Simulation summary

[PBE] In4Al3P3As4 [R3m], (0001) biaxial strain, ε_∥ = +1%, ε_⊥ = 0: calculated E_g = 0.2 eV
[PBEsol] IrV2RuO6 [R3]: calculated E_g = 0.0 eV
[WC] Y3Sc2In3N8 [Cm]: calculated E_g = 1.1 eV
[LDA] Mg17La2 [P6_3/mmc]: calculated E_g = 0.0 eV